We ran r2SCAN on the Nb(Hf) defect in FeB-type hafnium monosilicide (substituted fraction x = 1/16) and found that its density of states within about 0.4 eV of the Fermi energy is 0.267 states/eV per atom.

When a neutral H interstitial in Pd (Fm-3m) (27-atom cell) is calculated with PBE (remark: doubtful), the density of states within about 0.4 eV of the Fermi energy is 1.544 states/eV per atom.

When the V(S)⁰ defect in ordered TiSe₀.₅S₀.₅ (#44) (periodic cell with 32 atoms) is calculated with GFN1-xTB (tight binding), the density of states within about 0.4 eV of the Fermi energy is 2.829 states/eV per atom.

When As substituting for Sn in hexagonal diamond Sn (P63/mmc) (1 in 36) is calculated with LDA, the density of states within about 0.4 eV of the Fermi energy is 0.192 states/eV per atom.

We ran revPBE on the V(Ni)⁰ defect in half-Heusler NiMnSb (periodic cell with 24 atoms) and found that its density of states within about 0.4 eV of the Fermi energy is 0.337 states/eV per atom, its spin polarization around the Fermi energy is 55.85 %, its total magnetic moment per cell is 32.16 μ_B and its highest spin magnetic moment among all atomic sites is 3.826 μ_B.

When a neutral Nb interstitial in TaNbS2Te2 (P-6m2) (24-atom cell) is calculated with PBE+D3(BJ) (remark: doubtful), the density of states within about 0.4 eV of the Fermi energy is 0.531 states/eV per atom.

We ran PBEsol on La2Zn6PbSi3 (P-6m2) and found that its density of states within about 0.4 eV of the Fermi energy is 0.443 states/eV per atom.

We ran PW91 on hafnium ruthenium boride (HfRuB) (#189) (remark: doubtful: the average over energy may be far from the value at the Fermi level itself, and can even change the other way) and found that its density of states within about 0.4 eV of the Fermi energy is 0.249 states/eV per atom.

We ran r2SCAN on Cu6GaSn (P-6m2) and found that its density of states within about 0.4 eV of the Fermi energy is 0.293 states/eV per atom.

We ran r2SCAN on the Bi(Sn) defect (next to 11 Ag and 1 Cu) in Ag-Cu-Sn compound Ag₅CuSn₂ (#11) (25% Bi-doped) and found that its density of states within about 0.4 eV of the Fermi energy is 0.246 states/eV per atom.

When a neutral Se-on-Te antisite (next to 3 Sb) in ScSbSe2Te (R3m) (30-atom cell) is calculated with optB88-vdW, the density of states within about 0.4 eV of the Fermi energy is 0.177 states/eV per atom.

We ran PBE on the Ir-Cu-Al compound IrCuAl₂ (#67) ((010) biaxial strain ε∥ = +1.2%, ordered-cell indexing) and found that its density of states within about 0.4 eV of the Fermi energy is 0.082 states/eV per atom.

When C3 Ge1 Si4 (#215) is calculated with PBEsol, the density of states within about 0.4 eV of the Fermi energy is 0.126 states/eV per atom and the E_mix (ref. SiC and SiGe, both F4̄3m) is 396.4 meV per atom.

When spinel CuRh₂S₄ (#227) is calculated with PBE (remark: doubtful: the average over energy may be far from the value at the Fermi level itself, and can even change the other way), the density of states within about 0.4 eV of the Fermi energy is 0.500 states/eV per atom.

We ran PBEsol on the Agᵢ⁰ defect in La-Ag compound LaAg₂ (#227) (periodic cell with 24 atoms) and found that its density of states within about 0.4 eV of the Fermi energy is 0.741 states/eV per atom.

We ran LDA on a neutral N vacancy in Hf4Al2CN (P-3m1) (32-atom cell) and found that its density of states within about 0.4 eV of the Fermi energy is 0.447 states/eV per atom.

When the Na(Zr) defect in hafnium zirconium titanium nitride (HfZrTiN₃) (#156) (substituted fraction x = 1/4) is calculated with PBE, the density of states within about 0.4 eV of the Fermi energy is 0.332 states/eV per atom.

When the Pb(Pt) defect (next to 5 Ge, 4 Ni and 1 Si) in Ge3 Ni2 Pt2 Si1 (#6) (substituted fraction x = 1/8) is calculated with optB88-vdW, the density of states within about 0.4 eV of the Fermi energy is 0.396 states/eV per atom.

When a neutral Re-on-Tc antisite in ReTcO6 (P4/mmm) (32-atom cell) is calculated with PBEsol, the density of states within about 0.4 eV of the Fermi energy is 0.244 states/eV per atom.

We ran PBE on Mo1 Si8 Ta1 Ti1 V1 (#25) and found that its density of states within about 0.4 eV of the Fermi energy is 0.477 states/eV per atom.

We ran PBEsol on tantalum tungsten nitride (TaWN₂) (#25) and found that its density of states within about 0.4 eV of the Fermi energy is 0.384 states/eV per atom.

When N substituting for S (site 2 of 2) in TaS2 (R-3m) (1 in 16) is calculated with LDA, the density of states within about 0.4 eV of the Fermi energy is 0.407 states/eV per atom.

When the I(S) defect in Nb1 S2 Se2 W1 (#187) (substituted fraction x = 1/8) is calculated with r2SCAN, the density of states within about 0.4 eV of the Fermi energy is 0.385 states/eV per atom.

When the V(Al)⁰ defect (site 1 of 2) in Al-Sn compound Al₃Sn (#139) (periodic cell with 32 atoms) is calculated with LAK, the density of states within about 0.4 eV of the Fermi energy is 0.446 states/eV per atom.